Computed values

* (2×1) Si(100) with H on every dimer atom, one each, etch step (*Si)2(*SiH)SiF + HF(g) + H2O(g) → (*Si)(*SiH)SiF2 + *SiH + H2O(g) (HF breaking the Si-Si back bond, with H2O as the proton's relay), 1.18 nm² slab cell: RPBE//r2SCAN+rVV10 (remark: r2SCAN+rVV10 missed its lab check on barriers; a higher saddle may lie on the way; the saddle covers only a later part of the step) activation barrier (from the adsorbed state) 1.58 eV, transition-state energy (relative to the separated reactants) 1.31 eV
* (101)-oriented α-cristobalite SiO2 with 4.9 single surface silanol groups per square nanometer, etch step (*O)3Ti(OH) + HF(g) + H2O(g) → (*O)3TiF + H2O(g) + H2O(g) (HF replacing OH, with H2O as the proton's relay; Ti in place of the reacting Si atom), A_cell = 1.63 nm²: HSE06-D3(BJ)//r2SCAN+rVV10 (remark: r2SCAN+rVV10 missed its lab check on barriers; a barrierless path may exist; a higher saddle may lie on the way; the saddle covers only a later part of the step) activation barrier (from the start of the path) 0.07 eV, transition-state energy (relative to the separated reactants) -1.51 eV, overall barrier (largest rise from any state to a later one, desorption included) 1.31 eV
* H-covered 4H-SiC(000-1) with bilayer steps, reaction SiH3(g) + H* → SiH4(g) (abstraction by a radical) at a surface Si atom at a step's edge, 2.62 nm² cell: RPBE//r2SCAN+rVV10 (remark: r2SCAN+rVV10 missed its lab check on barriers; a barrierless path may exist) activation barrier (from the adsorbed state) 0.12 eV, transition-state energy (relative to the separated reactants) 0.21 eV, reverse barrier (from the adsorbed products) 0.31 eV, overall barrier (largest rise from any state to a later one, desorption included) 0.21 eV
* H-passivated Si0.75Ge0.25(001)-(2×1) strained to the Si lattice constant (−1.0%), reaction Si3H8(g) + H* → SiH3* + Si2H6(g) (exchange with a surface group; the molecule's Si atom gives one of its own H atoms to the leaving group, and takes the surface's) at a surface Si atom, in-plane supercell area 2.36 nm²: ωB97M-V//r2SCAN+rVV10 with a CCSD(T) cluster correction (remark: not checked against measurements; one random arrangement of the alloy) activation barrier (from the adsorbed state) 2.12 eV, transition-state energy (relative to the separated reactants) 1.53 eV, reverse barrier (from the adsorbed products) 2.15 eV, overall barrier (largest rise from any state to a later one, desorption included) 2.12 eV
* Mo(110) (clean surface), reaction Ru(EtCp)(dmpd) → Ru(dmpd)* + EtCp* (Ru(EtCp)(dmpd) = (2,4-dimethylpentadienyl)(ethylcyclopentadienyl)ruthenium), in-plane cell area 1.12 nm²: rev-vdW-DF2//r2SCAN+rVV10 (remark: r2SCAN+rVV10 missed its lab check on barriers; a higher saddle may lie on the way; crowded by its periodic images; the adsorbed molecule has a nearly broken bond) activation barrier (from the adsorbed state) 1.84 eV
* amorphous MoO3 with 4.1 OH/nm² (model of the native oxide on Mo), reaction O-H* + MoO2Cl2 → O-MoO2Cl* + HCl at a full inhibitor layer of aniline (bound by aniline + OH* → C6H6N* + H2O; 2.7 per nm²), less one molecule per cell,, in-plane cell area 1.46 nm²: r2SCAN+rVV10 (remark: not checked against measurements; a structure isn't fully relaxed; from a constrained structure, not a true saddle; one patch of a glass that a learned potential made) activation barrier (from the adsorbed state) 0.93 eV
* otherwise hydrogen-terminated Si(001) 2x1 surface, reaction CH3* + H* → CH4(g) (recombinative desorption) at neighbouring atoms of two dimers in one row (Si-CH3 and Ge-H), in-plane supercell area 2.36 nm²: RPBE//r2SCAN+rVV10 (remark: r2SCAN+rVV10 missed its lab check on barriers; a state with two lone dangling bonds may have a lower, spin-polarized form) activation barrier 2.58 eV, reverse barrier (from the adsorbed products) 1.16 eV
* fluorine-passivated α-Al2O3(0001) with 15.3 fluorine atoms per nm², ligand transfer F* + BCl3 → Cl* + BFCl2, which hands Cl to a top Al atom (originally bonded to 3 O and 3 F; already with 1 Cl in place of as many F), 1.37 nm² slab cell: RPBE//r2SCAN+rVV10 (remark: r2SCAN+rVV10 missed its lab check on barriers; a surface atom is also pulled from its site) activation barrier (from the adsorbed state) 1.89 eV, transition-state energy (relative to the separated reactants) 2.09 eV, reverse barrier (from the adsorbed products) 0.14 eV
* pristine anatase TiO2(101), etch step *TiF + HF(g) → *TiF-F + H (on 1 O) (HF splitting its H-F bond; once the site has reacted with 1 HF), 1.16 nm² slab cell: ωB97M-V//r2SCAN+rVV10 (remark: not checked against measurements) activation barrier (from the adsorbed state) 1.20 eV, transition-state energy (relative to the separated reactants) 0.45 eV, reverse barrier 0.19 eV
* Ge(100)-(2×1), with one H on each dimer atom, etch step (*Ge)GeF3 + H2O(g) → *GeH + GeF3(OH)(g) (H2O breaking the last Ge-Ge back bond; once the site has reacted with 2 HF), 1.28 nm² cell: RPBE//r2SCAN+rVV10 (remark: r2SCAN+rVV10 missed its lab check on barriers) activation barrier (from the adsorbed state) 2.35 eV, transition-state energy (relative to the separated reactants) 2.37 eV
* (2×2)-O/Ru(0001) with 1/4 ML of O at hcp sites, reaction Ru(dmbd)(CO)3 → Ru(dmbd)(CO)2* + CO* (dissociative adsorption; dmbd = 2,3-dimethylbutadiene), in-plane supercell area 1.01 nm²: r2SCAN+rVV10 (remark: this method missed its lab check on barriers) activation barrier (from the adsorbed state) 0.80 eV, transition-state energy (relative to the separated reactants) -2.93 eV, reverse barrier 0.71 eV
* amorphous Zr2Al2O7, reaction Al-O + NH3 → Al-NH2 + H-O of one molecule with one Al-O bond, at the bond with the lowest transition state found: r2SCAN+rVV10 (remark: barely checked against measurements; a learned potential made the glass; probably about 0.2 eV too low, to judge by coupled cluster on molecules; the search is unsure in glasses with a metal; the attacked bond doesn't fully break) activation barrier (from the molecule's lowest state beside the bond) 1.31 eV